First-principles data

## NbCo4Pt5 [Pmmm]
DFT (r2SCAN) results
E$_{f}$: -0.3 eV per atom

## CsFeC$_{2}$O$_{6}$ [R-3, No. 148]
hybrid DFT (HSE06) results
E$_{f}$: -1.6 eV per atom

## Pt$_{3}$K$_{2}$Se$_{4}$ [Fmmm, No. 69]
r2SCAN+rVV10 results
E$_{f}$: -0.7 eV per atom

## MnK$_{3}$F$_{6}$ [P2$_{1}$/c, No. 14]
r2SCAN+U results
E$_{f}$: -3.0 eV per atom

## UNiBa$_{2}$O$_{6}$ [Fm-3m, No. 225]
r2SCAN+U results
E$_{f}$: -2.9 eV per atom

## InMnY [Imma, No. 74]
DFT (r2SCAN) results
E$_{f}$: -0.4 eV per atom

## SnPb$_{2}$Ca$_{6}$ [P-3m1, No. 164]
DFT (PBE) results
E$_{f}$: -0.6 eV per atom

## NaBeAs [P4/nmm]
DFT (PBE) results
E$_{f}$: -0.4 eV per atom

## SnAlCuS$_{4}$ [Imma, No. 74]
DFT (r2SCAN) results
E$_{f}$: -0.8 eV per atom

## Mo3P [I-42m]
DFT (r2SCAN) results
E$_{f}$: -0.4 eV per atom

## Li5Ru4Rh6Si5 [I4/mmm]
DFT (PBE) results
E$_{f}$: -0.6 eV per atom

## Pt$_{2}$Ir$_{4}$TaSc [P4/mmm, No. 123]
DFT (PBE) results
E$_{f}$: -0.7 eV per atom

## AlScY$_{2}$O$_{6}$ [P2$_{1}$/c, No. 14]
DFT (PBE) results
E$_{f}$: -3.4 eV per atom

## PbCuSc [Pnma, No. 62]
DFT (r2SCAN) results
E$_{f}$: -0.3 eV per atom

## CdMg$_{2}$Sb$_{2}$ [P3m1, No. 156]
DFT (r2SCAN) results
E$_{f}$: -0.4 eV per atom

## WRbF$_{4}$ [P4/mbm, No. 127]
DFT (r2SCAN) results
E$_{f}$: -2.5 eV per atom

## K2TiSiO5 [Cmc21]
DFT (r2SCAN) results
E$_{f}$: -2.8 eV per atom

## Mn$_{2}$SrKO$_{5}$ [Pmc2$_{1}$, No. 26]
DFT (r2SCAN) results
E$_{f}$: -2.2 eV per atom

## Fe$_{6}$LiGe$_{6}$ [P6/mmm, No. 191]
DFT (r2SCAN) results
E$_{f}$: -0.1 eV per atom

## RhSn4 [P3121]
DFT (r2SCAN) results
E$_{f}$: -0.2 eV per atom

## Ni$_{3}$Mn$_{2}$TiSb$_{3}$ [Imm2, No. 44]
r2SCAN+rVV10 results
E$_{f}$: -0.5 eV per atom

## CrB-type ZrSi
DFT (PBE) results
E$_{f}$: -0.9 eV per atom
expt.: ZrSi (phase not stated): formation enthalpy -35.3 kcal/mol, or -0.765 eV/atom (298 K)

## ZrHf$_{3}$N$_{4}$ [Pm-3m, No. 221]
DFT (PBE) results
E$_{f}$: -1.7 eV per atom

## PbThLi$_{2}$ [Fm-3m, No. 225]
DFT (r2SCAN) results
E$_{f}$: -0.1 eV per atom